Simulation summary

1. AuCuSn₂ (#44), +2% (010) biaxial strain, out-of-plane dimension fixed: rev-vdW-DF2 electronic density of states near the Fermi level (within about 0.4 eV) 0.360 states/eV per atom
2. Hf₂NP (#166): PET-OMat-S (machine-learned potential) (remark: without LO-TO splitting) highest optical phonon frequency at Γ 465 cm-1